DFT results

* Au-rich antiphase boundary on (1 1 1) with displacement vector 1/2[1 0 0] in fluorite AuAl2: PBEsol + Landauer transport (remark: the same calculation in r2SCAN missed its lab check on pure metals' clean boundaries) specific resistance 0.855 fΩ m², mean electron reflection probability 39.5 %, Landauer conductance per area 0.4619 ×10¹⁵ S/m²
* zinc blende silicon carbide, substitutional Gd on the Si site (GdSi): DD-RSH-CAM (remark: this charge state isn't settled) distance from the Gd atom to its nearest neighbour, C (charge +2) 2.26 Å, displacement of the Gd atom from the lattice site (charge +2) 0.22 Å, distance from the Gd atom to its nearest neighbour, C (charge +1) 2.24 Å, displacement of the Gd atom from the lattice site (charge +1) 0.24 Å, distance from the Gd atom to its nearest neighbour, C (charge 0) 2.23 Å, displacement of the Gd atom from the lattice site (charge 0) 0.19 Å
* Mg atom inserted into amorphous Ta$_{50}$N$_{32}$O$_{18}$, starting positions at the largest voids, after relaxation, mean over sites: DFT-r2SCAN (remark: not checked against measurements; a learned potential made the glass; the glass settled further at some sites) solution energy (against bulk Mg) -1.34 eV
* gas-phase dissociative electron attachment e⁻ + SiMe → Si⁻ + CH3: CCSD(T)//ωB97X-D3(BJ) (remark: not checked against measurements) thermochemical threshold energy at 0 K 1.52 eV
* m-zirconium dioxide, substitutional C on the O site (CO), charge +3, spin 1/2, on the O site with 3 Zr at a mean 2.09 Å, about C1 symmetry, nucleus: O with 4 Zr at 2.11 to 2.32 Å, 4.22 Å from the atom with the most spin: DFT-HSE06 isotropic ¹⁷O hyperfine coupling a -6.78 MHz, axial ¹⁷O hyperfine coupling b (A∥ = a + 2b) -2.11 MHz, quadrupole coupling eQVzz/h of ¹⁷O 0.73 MHz, field-gradient asymmetry η 0.83, net spin on the atom (in its Voronoi cell) 0.014 electrons, net s spin on the atom (in its PAW sphere) 0.001 electrons
* bare InP(110), surface In atom (bonded to 3 P, and to C of the adsorbate; 0.1 Å below the adsorbate-free surface's top heavy atom) beside reacted GaMe3 (split into C2H6Ga (on P) and CH3 (on In)), coverage 0.68 per nm²: PBEsol ΔSCF on r2SCAN+rVV10 geometries (remark: its lab check passed, but had no case like this; its calibration, in a metal, may not carry over; other products may be lower) core-level In 3d5/2 binding energy (from the vacuum level of the adsorbate-free surface, calibrated to one measured line) 448.78 eV
* Zn-O bond cleavage in Zn(OH)(H$_2$O)$_2$-OZn(OH)(H$_2$O)$_2$ (a cluster model for In, Ga, Zn or Sn oxides such as IGZO or ITO) by aqueous NH$_3$, with 3 extra explicit water molecules and 1 M etchant, route where the new group first attaches to the metal: LC-ωPBE-D3(BJ)/SMD//B3LYP-D4 (remark: this method missed its lab check; the change with temperature is unreliable; the metal has fewer neighbors than in many solids, so may react far more easily than its film; the metal may hold too few waters; ωB97M-V's barriers on metals are below measured ones; forms with a further bridge, which can be much lower, were left out) log10 of the Eyring rate per bond in s⁻¹ (80 °C, 1 mol/L of etchant) 7.3
* anatase TiO2 with 2 Gd for Ti and 1 O vacancy in 12 formula units, lowest arrangement found, stress-free, space group P1: r2SCAN+rVV10 (remark: not checked against measurements; the anatase cell is partly reconstructed) effective coordination number of Gd 6.8, largest displacement of Gd from its ideal site 0.86 Å, largest displacement of O from its ideal site 1.33 Å
* wurtzite indium nitride, substitutional Ga on the In site (GaIn): DFT-r2SCAN Bader charge of the Ga atom (defect charge 0) 1.65 e
* one Re atom on free-standing pristine monolayer 1T-TiS2: HSE06+rVV10 on r2SCAN+rVV10 geometries (remark: not checked against measurements) barrier to pass through the sheet from its deepest site 1.61 eV
* neutral loss of OH on electron ionization of gaseous TaCl$_3$(OH) (products: TaCl$_3$⁺ + OH + 2 e⁻): B2GP-PLYP-D3(BJ)//ωB97X-D3(BJ) (remark: not checked against measurements) thermochemical threshold energy at 0 K 12.42 eV
* the reaction Rh(C2H5)F5* + H* → RhF5* + C2H6* on Rh(111): RPBE//rev-vdW-DF2 (remark: this method puts whole depositions too far uphill) reaction energy (each species adsorbed separately) -0.21 eV
* aqueous complexation reaction [Al(H$_2$O)$_6$]³⁺ + CH$_3$O$_3$S⁻ = [Al(CH$_3$O$_3$S)(H$_2$O)$_5$]²⁺ + H$_2$O, ligand, in any protonation state: methanesulfonate: ωB97M-V/SMD//B3LYP-D4 with no outer waters (remark: this method missed its lab check; the method's mean absolute error on like measurements is 8.1 log units) log10 of the binding constant at 25 °C 4.8, standard Gibbs energy of reaction at 25 °C -27.2 kJ/mol
* clean Co(0001), MoOF4 adsorbed, A = 0.84 nm² per cell: r2SCAN+rVV10 (remark: the adsorbed molecule has a nearly broken bond) change in the cell's dipole moment on adsorption (positive if its positive end points outward) -0.38 e Å, change in work function on adsorption 0.83 eV, zero-point correction to the adsorption energy -0.03 eV, harmonic entropy of adsorption (250 °C, 1 bar) -175 J/(mol K)
* α-cristobalite SiO$_2$(101) with 4.9 Q3 silanols (single Si-OH) per nm², reaction O-MoOCl3* + H2O → O-MoOCl2(OH)* + HCl (co-reactant's ligand exchange; following O-H* + MoOCl4 → O-MoOCl3* + HCl; the grafted Mo is bonded to one O of the surface), A = 1.63 nm² per surface cell: transition-state theory on r2SCAN+rVV10 (remark: this method missed its lab check on barriers; the products lie above the transition state) log10 of the rate of crossing the barrier in s⁻¹ (from the gas at 1 Torr, per free site, 300 °C) 4.8, log10 of the rate of crossing the barrier in s⁻¹ (from the gas at 1 Torr, per free site, 400 °C) 4.2, log10 of the rate constant of crossing the barrier in s⁻¹ (from the adsorbed state, 100 °C) 6.0, log10 of the rate constant of crossing the barrier in s⁻¹ (from the adsorbed state, 200 °C) 7.2, log10 of the rate constant of crossing the barrier in s⁻¹ (from the adsorbed state, 300 °C) 8.1, log10 of the rate constant of crossing the barrier in s⁻¹ (from the adsorbed state, 400 °C) 8.6
* reaction NO* → N* + O* on N-terminated ε-TaN(10-11): optB88-vdW//rev-vdW-DF2 (remark: not checked against measurements) reaction energy (each species adsorbed separately) -2.90 eV
* GaN(10-10) clean surface, reaction AlCl3(g) → AlCl2* + Cl* (dissociative adsorption; AlCl2 goes to the N atom and Cl to the Ga atom) at two top atoms that surface each other across a trough (bare Ga and bare N), A = 1.32 nm² per surface cell: r2SCAN+rVV10 zero-point correction to the activation barrier (from the adsorbed state) -0.01 eV, zero-point correction to the transition-state energy (relative to the separated reactants) 0.03 eV, zero-point correction to the adsorption energy before reaction 0.04 eV, zero-point correction to the reaction energy (from the separated reactants to the product) 0.02 eV
* BAs [F-43m], intrinsic stacking fault on (111), with 2×10²⁰ free electrons per cm³: LDA on r2SCAN geometries (remark: not checked against measurements) fault energy 35.0 mJ/m²
* the gas-phase ligand exchange InF3 + BH3 → InHF2 + BH2F: ωB97M-V//ωB97X-D3(BJ) Eckart tunneling factor at the highest transition state (100 °C) 1, Eckart tunneling factor at the highest transition state (200 °C) 1, Eckart tunneling factor at the highest transition state (300 °C) 1, Eckart tunneling factor at the highest transition state (400 °C) 1
* adsorbate-free (111) surface of CoSi$_2$ with Si/Co/Si as its top three atomic layers, intact adsorbed acetic acid, coverage = 0.91/nm2: r2SCAN on r2SCAN+rVV10 geometries (remark: at best metastable, as a reacted form is lower) work function with the adsorbate 4.01 eV
* InGaZnO$_4$ in the amorphous phase, O atom (bonded to 2 Ga and 1 Zn; 3.57 Å from the defect) at an O vacancy holding two H (charge +2; as one H on metal and a hydroxyl; the missing O was bonded to 1 Ga and 3 Zn; nearest metals Zn at 1.8 Å, Zn at 1.9 Å, Zn at 2.7 Å, Ga at 3.1 Å and In at 3.4 Å): LAK on r2SCAN geometries (remark: such values missed their lab check; a learned potential made the glass) quadrupole coupling C_Q of ¹⁷O 3.51 MHz
* otherwise H-covered Si(001)-2×1 with unrebonded SB steps, reaction SiH2(g) → SiH2* (addition to dangling bonds; the Si atom bridges the two sites) at two neighbouring atoms of a step's edge (bare Si and bare Si), 4.73 nm² cell: RPBE//r2SCAN+rVV10 (remark: not checked against measurements; a structure isn't fully relaxed; its electronic state is in doubt; one of the step's bonds has already formed) adsorption energy before reaction (negative if bound) -2.03 eV
* vacancy-compensated Gd-doped HfO$_2$ (monoclinic, P21/c) with 6.25% Gd on cation sites and 1.56% vacancies on O sites, polar-phase (111) in-plane lattice, ε$_∥$ = +3%, this phase in its lowest-energy epitaxial orientation, single quasirandom Hf$_{30}$Gd$_2$O$_{63}$ supercell: DFT-PBEsol (remark: not checked against measurements; 4f levels left out) theoretical band gap (counting any defect levels) 3.85 eV
* m-hafnia, C-N pair (CO–NO), charge 0, spin 1/2, on the O site with 4 Hf at a mean 2.20 Å and the O site with 3 Hf at a mean 2.08 Å, about C1 symmetry, nucleus: Hf with 6 O at 2.07 to 2.19 Å and 1 N at 2.35 Å, 2.99 Å from the atom with the most spin: DD-PBE0 on HSE06 geometries (remark: this charge is never the stable one) net spin on the atom (in its Voronoi cell) 0.028 electrons